Simulation summary

| formula | space group | case | functional | remark | result |
|---|---|---|---|---|---|
| alpha-quartz SiO2 | P3221, no. 154 | Re substitutional on Si (ReSi), net spin 2 μB at charge +1 and 1 μB at charge 0 | r2SCAN | - | configuration coordinate displacement ΔQ for the +1/0 transition 4.01 amu^½ Å; largest atom displacement on changing charge state, +1/0 0.43 Å |
| 3C-SiC | F-43m | Er on Si's site, charge -1, no free-carrier scattering, 1e20 defects/cm³ | r2SCAN + T-matrix and Boltzmann transport | this method missed its lab check on dopants that give free carriers | lattice thermal conductivity at room temperature with defect scattering from the mass difference only 184 W/m-K |